Relaxed structures from a DFT study of these cases:
- an N vacancy with added 2 H near the interface of Si3N4 on the polar faces of GaN
- an N vacancy near the interface of Si3N4 on the polar faces of GaN

They can include metastable forms and reference structures, such as a clean host or a free molecule. Learned potentials proposed many of the starting structures, and made any amorphous part.

A periodic cell (Ga75H23N145Si50, charge +2, net moment 1 μB), relaxed in r2SCAN:
293
Lattice="11.4786 0 0 -0.4415 11.4701 0 -0.2932 -0.2245 23.9293" pbc="T T T"
Ga 7.181 8.643 0.157
N 10.176 1.211 0.45
N 0.027 6.632 0.558
N 5.316 8.063 0.64
N 9.178 4.392 0.702
N 1.704 0.42 0.847
N 7.009 1.934 0.806
N 3.842 2.705 0.84
N 0.765 3.566 0.847
N 6.155 4.948 0.755
N 3.069 5.777 0.84
N 2.223 8.848 0.841
N 10.586 9.623 0.821
N 4.312 11.086 0.782
N 8.378 7.28 0.862
N 7.494 10.451 0.857
Ga 8.749 2.483 1.261
Ga 4.791 6.248 1.32
Ga 6.545 0.231 1.44
Ga 0.424 1.673 1.358
Ga 5.7 3.14 1.397
Ga 10.95 4.868 1.429
Ga 1.797 7.025 1.351
Ga 10.162 7.844 1.41
Ga 4.007 9.311 1.449
Ga 0.898 10.173 1.417
Ga 9.294 10.959 1.38
Ga 3.386 0.898 1.462
Ga 2.594 4.084 1.453
Ga 7.839 5.543 1.502
H 6.988 8.616 2.527
N 0.377 1.732 3.338
N 8.817 2.499 3.278
N 10.978 4.835 3.349
N 4.826 6.255 3.289
N 1.709 7.088 3.346
N 9.255 10.929 3.331
N 6.562 0.177 3.39
N 3.498 0.931 3.41
N 5.669 3.236 3.36
N 2.58 3.986 3.395
N 7.885 5.545 3.41
N 10.119 7.853 3.352
N 3.964 9.334 3.398
N 0.854 10.114 3.386
N 7.007 8.608 3.543
Ga 3.025 5.785 3.944
Ga 5.208 7.988 3.936
Ga 1.704 0.451 4.002
Ga 10.118 1.246 4.01
Ga 7.034 1.988 3.954
Ga 3.915 2.725 4.024
Ga 0.813 3.504 3.997
Ga 9.23 4.26 4
Ga 6.115 4.997 4
Ga -0.03 6.597 4.032
Ga 8.382 7.315 4.043
Ga 2.161 8.851 4.024
Ga 10.571 9.647 4.013
Ga 7.491 10.458 4.022
Ga 4.376 11.152 4.048
H 5.068 7.594 5.589
N 7.033 2.002 5.926
N 9.223 4.302 5.946
N 6.133 5.018 5.943
N 3 5.792 5.918
N 1.707 0.465 5.972
N 10.116 1.248 5.967
N 3.913 2.761 5.974
N 0.81 3.518 5.952
N -0.056 6.606 5.974
N 8.301 7.391 5.98
N 2.227 8.883 5.978
N 10.568 9.657 5.962
N 7.505 10.473 5.961
N 4.375 11.214 5.988
Ga 6.592 0.242 6.622
Ga 3.451 0.999 6.637
Ga 0.396 1.744 6.645
Ga 8.782 2.514 6.603
Ga 5.69 3.224 6.601
Ga 2.563 4.01 6.608
Ga 10.992 4.804 6.607
Ga 7.89 5.575 6.582
Ga 4.741 6.134 6.596
Ga 1.729 7.103 6.608
Ga 10.109 7.896 6.628
Ga 0.85 10.161 6.645
Ga 9.271 10.946 6.639
Ga 7.053 8.747 6.667
Ga 3.926 9.497 6.695
N 8.77 2.515 8.549
N 5.675 3.258 8.544
N 7.888 5.585 8.509
N 4.8 6.326 8.5
N 1.727 7.109 8.54
N 6.562 0.218 8.573
N 3.458 0.987 8.584
N 0.404 1.745 8.61
N 2.587 4.04 8.559
N 11.002 4.807 8.552
N 10.118 7.922 8.566
N 7.022 8.656 8.575
N 3.9 9.386 8.594
N 0.833 10.162 8.605
N 9.231 10.93 8.588
Ga 9.216 4.317 9.146
Ga 10.1 1.251 9.221
Ga 7.005 2.006 9.211
Ga 3.905 2.772 9.235
Ga 6.143 5.035 9.167
Ga 3.012 5.82 9.211
Ga -0.046 6.614 9.158
Ga 8.356 7.362 9.155
Ga 5.248 8.109 9.158
Ga 7.464 10.441 9.235
Ga 4.335 11.183 9.216
Ga 1.719 0.46 9.307
Ga 0.841 3.532 9.263
Ga 2.131 8.871 9.258
Ga 10.558 9.698 9.313
N 9.198 4.358 11.064
N 6.138 5.006 11.107
N 3.009 5.819 11.146
N -0.057 6.651 11.071
N 8.348 7.394 11.058
N 5.245 8.06 11.082
N 4.279 11.114 11.135
N 10.066 1.26 11.154
N 6.993 1.982 11.17
N 3.896 2.776 11.183
N 2.147 8.847 11.201
N 7.433 10.417 11.185
N 1.721 0.444 11.28
N 0.828 3.546 11.25
N 10.557 9.76 11.335
Ga 6.478 0.179 11.741
Ga 8.776 2.582 11.718
Ga 10.959 4.885 11.675
Ga 7.87 5.638 11.733
Ga 4.796 6.267 11.721
Ga 6.998 8.604 11.722
Ga 5.667 3.238 11.794
Ga 1.674 7.063 11.839
Ga 10.096 7.915 11.756
Ga 3.933 9.299 11.773
Ga 3.488 0.985 11.887
Ga 0.354 1.73 11.872
Ga 2.6 4.069 11.94
Ga 9.131 11.021 11.904
Ga 0.93 10.121 12.036
H 0.213 1.534 13.407
H 3.754 1.143 13.465
N 6.087 0.003 13.562
N 8.937 2.962 13.567
N 10.782 5.213 13.604
N 8.069 5.786 13.644
N 5.001 6.109 13.61
N 9.987 7.833 13.649
N 6.97 8.29 13.606
N 2.93 4.291 13.812
N 1.39 7.135 13.756
N 4.047 8.691 13.754
N 9.014 0.004 13.95
N 5.564 3.148 13.876
H -0.029 4.546 14.025
N 1.552 9.826 13.974
H 6.533 3.399 14.109
Si 9.137 4.584 14.097
H 4.254 9.627 14.141
Si 8.389 7.429 14.161
Si 5.481 7.616 14.205
Si -0.231 6.847 14.286
Si 4.537 4.659 14.369
H 0.424 2.666 14.474
Si 2.369 8.346 14.494
H 9.308 10.976 14.506
Si 5.578 1.337 14.586
Si 6.945 11.183 14.631
Si 8.817 1.727 14.729
N 0.528 3.407 15.172
N 7.236 1.381 15.293
Si 2.15 3.918 15.281
Si 0.87 10.602 15.266
N 1.492 0.809 15.518
N 10.644 10.645 15.696
N 9.183 4.337 15.764
N 4.629 0.461 15.91
N 10.073 1.844 15.934
N 3.342 2.746 15.858
N 5.672 7.648 15.916
N 8.45 7.862 15.869
N 6.567 10.175 15.934
N -0.411 6.799 16.039
N 4.684 4.84 16.1
Si 10.592 3.468 16.193
N 2.784 8.047 16.182
Si -0.128 0.808 16.296
Si 2.993 1.183 16.286
H 9.018 5.129 16.37
N 1.921 5.265 16.419
Si 7.015 8.588 16.441
Si 9.779 7.591 16.917
Si 4.354 7.929 16.91
N 1.265 10.031 16.91
Si 5.242 10.863 16.915
Si 4.511 3.347 16.991
H 6.395 2.065 17.069
Si 3.421 5.399 17.211
Si 0.468 5.762 17.179
Si -0.386 10.199 17.315
N 4.229 9.577 17.546
N 11.045 4.221 17.637
Si 2.49 9.172 17.611
N 5.667 2.362 17.727
H 6.775 6.039 17.818
N 2.563 1.358 17.936
N -0.172 0.316 18.022
N 10.278 8.919 17.967
N 9.362 6.459 18.125
N 4.041 6.701 18.114
N 6.827 0.118 18.172
N 3.471 4.009 18.212
N 7.063 8.762 18.156
H 2.014 0.616 18.344
H 8.738 2.139 18.63
N 0.555 6.758 18.626
Si 7.883 5.979 18.781
Si 2.633 2.74 18.938
Si 7.349 10.361 18.867
Si 5.886 1.265 19.142
N 9.614 2.21 19.145
Si 10.031 3.894 19.064
N 8.318 4.419 19.327
Si 10.336 0.691 19.428
Si 10.516 6.535 19.419
N 2.084 8.854 19.35
N 8.944 10.679 19.53
Si 6.457 8.127 19.705
Si 10.073 9.31 19.656
Si 4.243 6.265 19.829
N 4.935 -0.076 19.951
N 1.255 3.034 19.971
Si 1.577 7.272 19.953
N 3.764 2.308 20.137
N 10.875 4.989 20.108
N 5.405 4.891 20.176
N 7.431 6.842 20.243
N 2.532 5.862 20.287
N 4.858 7.925 20.285
N 6.611 9.756 20.301
N 6.365 2.451 20.375
Si 7.089 4.01 20.425
N 9.808 7.808 20.382
N 2.108 0.317 20.515
Si 1.084 4.659 20.62
N -0.065 9.884 20.619
Si 1.677 10.064 20.59
Si 3.739 0.745 20.79
Si 4.865 3.361 20.757
Si 4.705 9.723 20.786
Si 1.105 1.602 21.059
H -0.416 10.71 21.122
N 10.965 0.93 21.151
Si 8.592 7.315 21.473
H 0.127 8.242 21.534
N 0.655 7.369 21.569
N 3.086 9.86 21.696
Si 7.143 10.144 21.887
N 8.33 0.278 22.159
N 7.361 4.259 22.167
N 0.737 4.835 22.334
H 7.527 0.882 22.381
N 4.508 3.626 22.422
N 9.488 6.028 22.396
N 7.907 8.645 22.414
N 5.47 10.145 22.392
N 4.048 0.933 22.47
Si 9.803 1.248 22.514
N 1.659 2.303 22.544
N 10.109 3.02 22.538
H 5.529 6.09 22.562
Si -0.19 6.245 22.663
Si 8.951 4.354 22.85
Si 5.799 4.684 22.935
Si 3.412 2.401 23.047
Si 3.997 10.827 22.957
Si 0.371 3.353 23.055
H 4.627 7.774 23.623
H 1.962 8.638 23.746
H 10.28 9.405 23.729
H 8.429 6.736 23.872
H 7.303 10.758 23.912

A periodic cell (Ga75H23N145Si50, charge -1), relaxed in r2SCAN:
293
Lattice="11.4786 0 0 -0.4415 11.4701 0 -0.2932 -0.2245 23.9293" pbc="T T T"
H 7.286 10.212 0.037
N 10.158 1.225 0.446
N 0.026 6.631 0.55
N 9.182 4.407 0.685
N 6.14 4.966 0.746
N 1.68 0.428 0.825
N 7.002 1.955 0.772
N 3.837 2.716 0.827
N 0.757 3.563 0.837
N 3.037 5.773 0.82
N 2.154 8.854 0.812
N 10.537 9.632 0.791
N 4.301 11.1 0.764
N 8.29 7.365 0.946
N 5.258 8.074 0.878
N 7.418 10.375 1.024
Ga 8.738 2.499 1.259
Ga 9.231 10.963 1.335
Ga 6.539 0.262 1.435
Ga 3.365 0.904 1.448
Ga 0.402 1.674 1.364
Ga 5.696 3.155 1.397
Ga 10.949 4.876 1.428
Ga 4.74 6.241 1.37
Ga 1.785 7.03 1.375
Ga 10.125 7.842 1.369
Ga 0.841 10.181 1.397
Ga 2.582 4.09 1.463
Ga 7.843 5.563 1.465
Ga 3.905 9.344 1.455
Ga 6.969 8.598 1.612
N 0.356 1.741 3.335
N 8.803 2.511 3.268
N 5.656 3.235 3.346
N 10.972 4.842 3.344
N 4.816 6.269 3.308
N 10.096 7.852 3.325
N 9.218 10.933 3.305
N 6.545 0.195 3.382
N 3.465 0.959 3.387
N 2.567 4.002 3.398
N 7.877 5.554 3.38
N 1.707 7.096 3.357
N 3.891 9.404 3.357
N 0.819 10.124 3.366
N 6.942 8.597 3.522
Ga 1.685 0.453 3.995
Ga 10.092 1.237 4
Ga 7.021 1.989 3.961
Ga 3.9 2.737 4.027
Ga 0.803 3.511 4.002
Ga 9.213 4.279 3.994
Ga 6.102 5.007 3.997
Ga 3.039 5.8 3.994
Ga -0.043 6.615 4.029
Ga 5.127 8.069 4.035
Ga 2.143 8.875 4.044
Ga 10.539 9.65 3.994
Ga 7.45 10.424 4.038
Ga 4.349 11.183 4.043
Ga 8.334 7.342 4.061
H 4.47 7.58 5.425
N 7.046 1.982 5.923
N 9.225 4.305 5.942
N 6.149 4.914 5.924
N 10.58 9.659 5.949
N 1.694 0.467 5.963
N 10.115 1.247 5.959
N 3.893 2.762 5.976
N 0.801 3.512 5.955
N 3.008 5.758 5.961
N -0.037 6.611 5.973
N 8.33 7.396 5.98
N 2.25 8.904 5.985
N 7.526 10.474 5.965
N 4.357 11.294 5.969
Ga 4.187 9.421 6.542
Ga 6.594 0.219 6.589
Ga 3.443 0.992 6.622
Ga 0.388 1.737 6.628
Ga 8.782 2.515 6.585
Ga 5.686 3.186 6.586
Ga 2.559 4.009 6.614
Ga 10.99 4.815 6.59
Ga 7.862 5.595 6.555
Ga 4.811 6.148 6.605
Ga 1.768 7.118 6.591
H 5.942 7.292 6.646
Ga 10.095 7.897 6.6
Ga 6.824 8.734 6.621
Ga 0.882 10.142 6.621
Ga 9.262 10.927 6.617
N 8.771 2.506 8.543
N 5.674 3.226 8.546
N 10.999 4.798 8.548
N 7.876 5.574 8.501
N 1.729 7.091 8.539
N 3.921 9.351 8.537
N 6.567 0.201 8.562
N 3.457 0.968 8.584
N 0.401 1.729 8.606
N 2.573 4.006 8.575
N 4.762 6.25 8.584
N 10.122 7.911 8.556
N 7.025 8.654 8.59
N 0.839 10.152 8.598
N 9.239 10.92 8.583
Ga 9.206 4.315 9.121
Ga -0.042 6.612 9.133
Ga 8.342 7.367 9.114
Ga 5.252 8.067 9.126
Ga 10.098 1.235 9.199
Ga 7.005 1.979 9.189
Ga 3.905 2.748 9.221
Ga 0.831 3.514 9.248
Ga 6.132 5.01 9.161
Ga 3.002 5.79 9.214
Ga 2.169 8.863 9.198
Ga 7.465 10.411 9.202
Ga 4.338 11.133 9.159
Ga 1.722 0.444 9.285
Ga 10.566 9.683 9.277
N 8.358 7.374 11.043
N 10.074 1.248 11.144
N 9.204 4.343 11.053
N 6.151 4.981 11.117
N -0.052 6.639 11.06
N 5.253 8.038 11.08
N 4.289 11.094 11.108
N 7.003 1.961 11.164
N 3.904 2.76 11.182
N 0.829 3.528 11.25
N 3.001 5.798 11.162
N 2.156 8.834 11.175
N 7.445 10.401 11.176
N 1.732 0.434 11.28
N 10.569 9.746 11.323
Ga 10.965 4.874 11.65
Ga 6.487 0.154 11.714
Ga 8.782 2.568 11.698
Ga 7.879 5.626 11.714
Ga 4.801 6.248 11.7
Ga 10.1 7.901 11.73
Ga 7.007 8.586 11.691
Ga 3.943 9.278 11.734
Ga 5.679 3.22 11.778
Ga 1.68 7.057 11.816
Ga 3.51 0.964 11.856
Ga 0.359 1.714 11.86
Ga 2.604 4.052 11.928
Ga 9.141 11.002 11.868
Ga 0.941 10.104 12.001
H 0.211 1.522 13.398
N 6.101 -0.025 13.545
H 3.835 1.136 13.454
N 8.95 2.95 13.555
N 10.796 5.202 13.589
N 8.085 5.776 13.637
N 5.013 6.098 13.602
N 10.001 7.822 13.633
N 6.986 8.28 13.592
N 1.404 7.127 13.744
N 4.062 8.675 13.744
N 2.95 4.269 13.804
N 9.025 -0.005 13.943
N 5.578 3.134 13.867
H -0.011 4.537 14.001
N 1.575 9.814 13.964
H 6.549 3.377 14.098
Si 9.152 4.572 14.082
Si 8.403 7.419 14.145
H 4.269 9.616 14.116
Si 5.498 7.606 14.189
Si -0.215 6.838 14.265
H 0.443 2.656 14.45
Si 4.558 4.645 14.353
Si 2.389 8.334 14.479
H 9.321 10.966 14.49
Si 5.57 1.313 14.552
Si 6.956 11.171 14.617
Si 8.826 1.71 14.711
N 0.549 3.391 15.155
N 7.24 1.369 15.27
Si 2.173 3.898 15.268
Si 0.894 10.591 15.254
N 1.515 0.798 15.506
N 10.669 10.635 15.682
N 3.363 2.728 15.85
N 9.203 4.326 15.751
N 4.646 0.442 15.903
N 10.089 1.83 15.915
N 5.695 7.641 15.905
N 8.471 7.856 15.857
N 6.588 10.167 15.927
N -0.386 6.786 16.018
N 4.708 4.823 16.087
Si 10.611 3.453 16.173
N 2.804 8.035 16.172
Si -0.109 0.798 16.281
Si 3.015 1.165 16.28
H 9.049 5.118 16.36
N 1.95 5.248 16.399
Si 7.038 8.581 16.439
Si 9.805 7.581 16.898
Si 4.377 7.919 16.899
N 1.29 10.024 16.9
Si 5.268 10.855 16.914
H 6.412 2.044 17.047
Si 4.535 3.332 16.977
Si 3.447 5.386 17.2
Si 0.499 5.747 17.154
Si -0.362 10.192 17.303
N 4.25 9.567 17.533
N 11.072 4.203 17.614
Si 2.512 9.158 17.602
N 5.692 2.348 17.711
H 6.811 6.042 17.835
N 2.584 1.345 17.927
N 10.304 8.91 17.945
N -0.147 0.31 18.006
N 9.396 6.431 18.091
N 4.064 6.689 18.1
N 6.856 0.112 18.169
N 3.494 3.994 18.195
N 7.088 8.759 18.153
H 2.038 0.605 18.342
H 8.748 2.129 18.639
N 0.604 6.739 18.593
Si 7.925 5.985 18.794
Si 2.665 2.726 18.933
Si 7.372 10.352 18.879
Si 10.06 3.879 19.05
Si 5.914 1.266 19.143
N 9.641 2.198 19.121
N 8.353 4.417 19.327
N 2.105 8.841 19.337
Si 10.361 0.678 19.423
Si 10.564 6.506 19.377
N 8.977 10.665 19.506
Si 10.109 9.289 19.648
Si 6.503 8.119 19.72
Si 4.277 6.268 19.823
N 4.973 -0.071 19.941
Si 1.604 7.26 19.947
N 1.292 3.022 19.962
N 3.808 2.296 20.114
N 10.922 4.969 20.076
N 5.43 4.893 20.157
N 7.498 6.853 20.248
N 2.565 5.853 20.274
N 9.896 7.765 20.323
N 4.895 7.916 20.271
N 6.639 9.749 20.316
N 6.398 2.465 20.358
Si 7.118 4.025 20.431
N 2.138 0.315 20.504
Si 1.118 4.646 20.617
N -0.029 9.882 20.6
Si 1.717 10.059 20.582
Si 4.894 3.361 20.746
Si 3.772 0.736 20.787
Si 4.778 9.732 20.8
N 10.986 0.929 21.137
Si 1.125 1.593 21.055
H -0.388 10.696 21.116
Si 8.691 7.365 21.477
H 0.163 8.226 21.525
N 0.703 7.361 21.566
N 3.136 9.875 21.67
Si 7.254 10.094 21.919
N 8.36 0.28 22.153
N 7.37 4.289 22.164
N 0.765 4.824 22.323
N 8.195 8.741 22.32
N 4.518 3.634 22.402
N 9.544 6.022 22.366
N 5.525 10.146 22.397
H 7.569 0.809 22.543
N 4.077 0.94 22.46
Si 9.801 1.251 22.512
N 1.673 2.3 22.533
N 10.12 3.026 22.521
H 5.507 6.109 22.552
Si -0.165 6.235 22.663
Si 8.969 4.389 22.841
Si 5.795 4.711 22.934
Si 3.427 2.405 23.04
Si 0.377 3.347 23.048
Si 4.05 10.832 22.953
H 1.898 8.619 23.719
H 10.176 9.393 23.699
H 5.039 7.92 23.791
H 7.933 7.316 23.868

A periodic cell (Ga75H23N145Si50, charge +1), relaxed in r2SCAN:
293
Lattice="11.4786 0 0 -0.4415 11.4701 0 -0.2932 -0.2245 23.9293" pbc="T T T"
Ga 7.176 8.634 0.162
N 10.175 1.204 0.453
N 0.022 6.631 0.56
N 5.309 8.056 0.621
N 9.175 4.39 0.702
N 6.159 4.935 0.743
N 1.704 0.413 0.846
N 7.011 1.925 0.8
N 3.842 2.701 0.839
N 0.76 3.56 0.848
N 3.05 5.767 0.801
N 2.221 8.843 0.842
N 10.587 9.619 0.832
N 4.313 11.083 0.78
N 8.377 7.276 0.861
N 7.493 10.443 0.857
Ga 8.746 2.48 1.272
Ga 4.777 6.23 1.288
Ga 0.425 1.665 1.367
Ga 5.702 3.132 1.402
Ga 10.948 4.865 1.437
Ga 1.798 7.021 1.359
Ga 10.157 7.842 1.427
Ga 0.901 10.167 1.434
Ga 9.292 10.951 1.395
Ga 6.547 0.225 1.454
Ga 3.385 0.892 1.472
Ga 2.593 4.083 1.456
Ga 7.834 5.543 1.509
Ga 4.006 9.307 1.451
H 6.996 8.632 2.521
N 4.819 6.222 3.228
N 0.378 1.727 3.342
N 8.819 2.501 3.281
N 1.712 7.086 3.348
N 9.255 10.925 3.34
N 6.566 0.176 3.394
N 3.5 0.925 3.411
N 5.67 3.227 3.359
N 2.578 3.979 3.392
N 10.978 4.836 3.353
N 7.881 5.547 3.412
N 10.112 7.852 3.363
N 3.973 9.33 3.39
N 0.863 10.107 3.398
N 6.999 8.607 3.537
Ga 3.03 5.779 3.949
Ga 5.203 7.958 3.909
Ga 1.709 0.446 4.016
Ga 10.118 1.243 4.022
Ga 7.035 1.985 3.965
Ga 3.914 2.719 4.032
Ga 0.812 3.502 4.004
Ga 9.226 4.266 4.009
Ga 6.106 4.995 3.997
Ga -0.029 6.602 4.044
Ga 10.577 9.646 4.03
Ga 8.366 7.324 4.072
Ga 2.183 8.848 4.052
Ga 7.488 10.452 4.053
Ga 4.381 11.147 4.072
H 4.968 7.352 5.409
N 7.042 2.021 5.929
N 6.13 5.008 5.941
N 2.979 5.774 5.921
N 1.712 0.467 5.979
N 10.12 1.254 5.974
N 3.908 2.764 5.979
N 0.802 3.517 5.957
N 9.222 4.319 5.951
N -0.065 6.625 5.983
N 8.245 7.426 5.997
N 2.304 8.887 5.995
N 10.591 9.662 5.973
N 7.519 10.492 5.978
N 4.381 11.244 5.999
Ga 6.601 0.259 6.616
Ga 3.464 0.986 6.639
Ga 0.399 1.74 6.648
Ga 8.789 2.526 6.605
Ga 5.687 3.228 6.601
Ga 2.557 4.006 6.611
Ga 10.992 4.819 6.607
Ga 7.878 5.603 6.579
Ga 4.732 6.137 6.581
Ga 1.74 7.125 6.604
Ga 10.064 7.913 6.626
Ga 0.904 10.143 6.644
Ga 9.27 10.938 6.642
Ga 6.808 8.786 6.657
Ga 4.174 9.415 6.674
N 5.675 3.265 8.549
N 7.888 5.596 8.511
N 4.799 6.335 8.495
N 1.728 7.117 8.542
N 6.567 0.229 8.578
N 3.459 0.998 8.593
N 0.407 1.751 8.616
N 8.773 2.525 8.553
N 2.586 4.045 8.565
N 11.004 4.816 8.555
N 10.118 7.929 8.569
N 7.027 8.67 8.598
N 3.905 9.4 8.612
N 0.84 10.17 8.61
N 9.239 10.94 8.596
Ga 9.214 4.33 9.142
Ga -0.044 6.628 9.15
Ga 8.347 7.386 9.143
Ga 10.103 1.257 9.219
Ga 7.007 2.011 9.209
Ga 3.906 2.778 9.233
Ga 6.141 5.048 9.159
Ga 3.015 5.831 9.203
Ga 5.253 8.126 9.163
Ga 2.154 8.886 9.243
Ga 7.468 10.439 9.227
Ga 4.335 11.182 9.207
Ga 1.725 0.465 9.305
Ga 0.841 3.54 9.26
Ga 10.565 9.704 9.301
N 9.199 4.364 11.065
N 6.139 5.015 11.105
N 3.01 5.825 11.145
N -0.056 6.658 11.07
N 8.352 7.398 11.059
N 5.246 8.062 11.097
N 4.282 11.125 11.138
N 10.07 1.268 11.157
N 6.996 1.989 11.174
N 3.899 2.786 11.187
N 2.148 8.853 11.201
N 7.438 10.424 11.189
N 1.728 0.454 11.292
N 0.828 3.553 11.253
N 10.562 9.767 11.336
Ga 6.483 0.182 11.736
Ga 8.778 2.588 11.715
Ga 10.959 4.894 11.668
Ga 7.872 5.647 11.725
Ga 4.797 6.273 11.719
Ga 7.002 8.61 11.717
Ga 5.671 3.248 11.788
Ga 1.675 7.072 11.831
Ga 10.096 7.922 11.751
Ga 3.934 9.306 11.762
Ga 3.5 0.994 11.88
Ga 0.356 1.738 11.872
Ga 2.6 4.078 11.934
Ga 9.135 11.025 11.892
Ga 0.932 10.126 12.027
H 0.21 1.546 13.409
H 3.815 1.168 13.473
N 6.085 -0.007 13.558
N 8.935 2.965 13.568
N 10.781 5.217 13.603
N 8.068 5.79 13.644
N 4.998 6.111 13.612
N 9.987 7.838 13.649
N 6.97 8.294 13.609
N 2.928 4.292 13.813
N 1.39 7.138 13.756
N 4.045 8.692 13.758
N 5.562 3.155 13.874
N 9.008 0.011 13.955
H -0.029 4.55 14.019
N 1.553 9.828 13.979
H 6.531 3.401 14.113
Si 9.136 4.587 14.094
H 4.253 9.63 14.139
Si 8.388 7.432 14.157
Si 5.48 7.62 14.201
Si -0.231 6.851 14.282
Si 4.536 4.66 14.365
H 0.419 2.669 14.468
Si 2.37 8.348 14.492
H 9.302 10.981 14.506
Si 5.552 1.33 14.563
Si 6.939 11.188 14.631
Si 8.806 1.729 14.727
N 0.525 3.406 15.172
N 7.221 1.385 15.285
Si 2.147 3.917 15.278
Si 0.866 10.601 15.268
N 1.485 0.809 15.519
N 10.64 10.643 15.701
N 9.182 4.342 15.763
N 4.619 0.454 15.908
N 10.064 1.845 15.936
N 3.336 2.743 15.857
N 5.67 7.647 15.916
N 8.449 7.864 15.87
N 6.564 10.177 15.934
N -0.412 6.801 16.039
N 4.68 4.837 16.099
Si 10.588 3.468 16.189
N 2.78 8.046 16.184
Si -0.136 0.808 16.295
Si 2.987 1.18 16.286
H 9.023 5.136 16.367
N 1.918 5.264 16.419
Si 7.013 8.589 16.438
Si 9.778 7.592 16.915
Si 4.352 7.927 16.908
N 1.263 10.033 16.915
Si 5.237 10.862 16.911
Si 4.506 3.343 16.987
H 6.382 2.055 17.056
Si 3.419 5.397 17.21
Si 0.465 5.762 17.177
Si -0.387 10.2 17.318
N 4.227 9.575 17.548
N 11.041 4.22 17.634
Si 2.488 9.169 17.61
N 5.662 2.356 17.721
H 6.774 6.04 17.814
N 2.557 1.356 17.935
N -0.177 0.317 18.024
N 10.277 8.919 17.969
N 9.361 6.46 18.125
N 4.039 6.698 18.114
N 6.825 0.117 18.17
N 3.467 4.006 18.21
N 7.062 8.761 18.154
H 2.009 0.615 18.344
H 8.738 2.136 18.627
N 0.553 6.756 18.627
Si 7.881 5.978 18.778
Si 2.629 2.738 18.937
Si 7.346 10.36 18.867
Si 5.882 1.262 19.138
N 9.611 2.209 19.146
Si 10.029 3.892 19.06
N 8.314 4.417 19.319
Si 10.334 0.69 19.432
Si 10.514 6.534 19.42
N 2.082 8.85 19.351
N 8.942 10.678 19.532
Si 6.455 8.125 19.704
Si 10.071 9.309 19.657
Si 4.242 6.262 19.828
N 4.931 -0.078 19.947
N 1.251 3.031 19.971
Si 1.574 7.269 19.954
N 3.762 2.304 20.132
N 10.87 4.986 20.105
N 5.403 4.888 20.17
N 7.43 6.839 20.24
N 2.53 5.86 20.287
N 4.857 7.922 20.284
N 6.609 9.754 20.301
N 6.362 2.448 20.366
Si 7.089 4.005 20.42
N 9.804 7.807 20.382
N 2.105 0.315 20.514
Si 1.078 4.655 20.622
N -0.066 9.882 20.619
Si 1.676 10.061 20.591
Si 3.737 0.743 20.789
Si 4.863 3.358 20.753
Si 4.703 9.723 20.786
Si 1.103 1.6 21.061
H -0.417 10.709 21.123
N 10.963 0.926 21.152
Si 8.589 7.31 21.475
H 0.124 8.238 21.535
N 0.651 7.364 21.569
N 3.085 9.859 21.693
Si 7.14 10.14 21.889
N 8.329 0.273 22.161
N 7.364 4.251 22.159
N 0.729 4.83 22.333
H 7.53 0.868 22.42
N 4.508 3.62 22.416
N 9.485 6.023 22.393
N 7.901 8.638 22.412
N 5.466 10.146 22.387
N 4.047 0.931 22.467
Si 9.802 1.243 22.525
N 1.658 2.302 22.543
N 10.108 3.015 22.538
H 5.535 6.077 22.553
Si -0.193 6.241 22.672
Si 8.95 4.348 22.853
Si 5.805 4.672 22.931
Si 3.412 2.398 23.05
Si 3.996 10.826 22.961
Si 0.369 3.348 23.06
H 4.621 7.782 23.604
H 1.955 8.635 23.747
H 10.283 9.401 23.741
H 8.432 6.733 23.874
H 7.306 10.751 23.915
